compound	symmetry	case	method	theoretical smallest direct gap [eV]	energy relative to the unstrained cell [meV/atom]	mean in-plane stress, positive in tension [GPa]
SrB2PbO6	No. 148	+3% isotropic strain within the (0001) plane	HSE06	4.127	14.00	6.077